Simulation summary

According to r2SCAN+rVV10, a surface Si atom (bonded to Cl and 2 Si, and to O of the adsorbate; 1.9 Å below the adsorbate-free surface's top heavy atom) beside reacted acetone (inserted into a surface Si-Si bond) on silicon (100) surface in the 2×1 reconstruction with one chlorine atom bonded to each dimer atom (coverage 0.85 per nm²) (remark: other products may be lower) has a r(Si-Cl) of 2.04 Å, a shortest Si-Si bond distance of 2.32 Å, a maximum Si–Si bond length of 2.38 Å and a bond length between surface Si and adsorbate O of 1.64 Å.